Calculated properties

formula & symmetry & system & theory & remark & result \\
\hline
zinc-blende InAs & F-43m & Si on As's site, in the growth that favours it most, with chemical potentials relative to the elements of 0 eV for Si and -0.72 eV for As & r2SCAN+rVV10 with HSE06 band edges + a hydrogenic model with r2SCAN's band mass & not checked against measurements & charge-state 0 formation energy (E$_{F}$ at the VB maximum) 1.28 eV \\
zinc-blende AlP & #216 & S$_{P}$, under the most favourable growth conditions for the dopant, Δμ_S = -2.07 eV and Δμ_P = -1.49 eV relative to the elemental phases & r2SCAN with HSE06 band edges + a hydrogenic model with r2SCAN's band mass & not checked against measurements & charge-state 0 formation energy (E$_{F}$ at the VB maximum) 0.90 eV \\
2H-WSe$_{2}$ & #194 & Zn$_{W}$, under the most favourable growth conditions for the dopant, Δμ_Zn = -1.66 eV and Δμ_W = -1.83 eV relative to the elemental phases & r2SCAN+rVV10 with HSE06 band edges & a lower state may be missing; an unsure finite-size correction; not checked against measurements & charge-state -4 formation energy (E$_{F}$ at the VB maximum) 8.90 eV \\
α-SnO & - & Al$_{Sn}$, under the most favourable growth conditions for the dopant, Δμ_Al = -4.02 eV and Δμ_Sn = 0 eV relative to the elemental phases & r2SCAN+rVV10 with HSE06 band edges & an unsure finite-size correction; not checked against measurements & charge-state +1 formation energy (E$_{F}$ at the VB maximum) 2.05 eV; midgap formation energy 2.19 eV \\
hexagonal MoTe$_{2}$ & - & Al$_{Mo}$, under the most favourable growth conditions for the dopant, Δμ_Al = -1.28 eV and Δμ_Mo = -0.86 eV relative to the elemental phases & r2SCAN+rVV10 with HSE06 band edges & not converged with the cell's size; not checked against measurements & charge-state +1 formation energy (E$_{F}$ at the VB maximum) 2.33 eV \\
β-MoSi$_{2}$ & #180 & As$_{i}$, under the most favourable growth conditions for the dopant, Δμ_As = -0.02 eV relative to the elemental phase & r2SCAN with HSE06 band edges & an unsure finite-size correction; a lower state may be missing; the defect may not keep this charge in a larger cell; not checked against measurements & charge-state -2 formation energy (E$_{F}$ at the VB maximum) 10.44 eV; charge-state -3 formation energy (E$_{F}$ at the VB maximum) 11.33 eV \\
HfZrO$_{4}$ & #4 & Ce$_{Zr}$, chemically ordered alloy, growth conditions giving the lowest formation energy, Δμ(Ce) = -8.97 eV, Δμ(Zr) = -9.04 eV with respect to elemental Ce and Zr & r2SCAN with HSE06 band edges & the defect may not keep this charge in a larger cell; not checked against measurements & charge-state -2 formation energy (E$_{F}$ at the VB maximum) 10.15 eV \\
3C-SiC & F-43m & Pb on C's site, in the growth that favours it most, with chemical potentials relative to the elements of 0 eV for Pb and -0.59 eV for C & r2SCAN with HSE06 band edges & not converged with the cell's size; not checked against measurements & charge-state +2 formation energy (E$_{F}$ at the VB maximum) 7.09 eV; charge-state +1 formation energy (E$_{F}$ at the VB maximum) 7.94 eV; charge-state 0 formation energy (E$_{F}$ at the VB maximum) 9.23 eV; midgap formation energy 9.06 eV \\
A-La$_{2}$O$_{3}$ & - & Si$_{i}$, under the most favourable growth conditions for the dopant, Δμ_Si = -0.27 eV relative to the elemental phase & r2SCAN with HSE06 band edges & a lower state may be missing; an unsure finite-size correction; not checked against measurements & charge-state +4 formation energy (E$_{F}$ at the VB maximum) -10.09 eV; midgap formation energy 0.48 eV \\
Aurivillius-phase SrBi2Ta2O9 & Cmc21 & K on Bi's site, in the growth that favours it most, with chemical potentials relative to the elements of -2.49 eV for K and -1.56 eV for Bi & r2SCAN with HSE06 band edges & not checked against measurements & charge-state +3 formation energy (E$_{F}$ at the VB maximum) -0.39 eV; charge-state +2 formation energy (E$_{F}$ at the VB maximum) 0.31 eV; charge-state +1 formation energy (E$_{F}$ at the VB maximum) 1.44 eV; charge-state -2 formation energy (E$_{F}$ at the VB maximum) 4.82 eV; midgap formation energy 1.05 eV \\
wurtzite ZnO & #186 & Au$_{i}$, under the most favourable growth conditions for the dopant, Δμ_Au = 0 eV relative to the elemental phase & r2SCAN with HSE06 band edges & a lower state may be missing; not checked against measurements & charge-state +2 formation energy (E$_{F}$ at the VB maximum) 2.55 eV; charge-state +1 formation energy (E$_{F}$ at the VB maximum) 1.99 eV; midgap formation energy 3.26 eV \\
ordered inverse spinel Zn$_{2}$SnO$_{4}$ & #91 & Sb$_{Sn}$, under the most favourable growth conditions for the dopant, Δμ_Sb = -0.35 eV and Δμ_Sn = -1.36 eV relative to the elemental phases & r2SCAN with HSE06 band edges & not checked against measurements & charge-state +1 formation energy (E$_{F}$ at the VB maximum) -2.77 eV; midgap formation energy -1.14 eV \\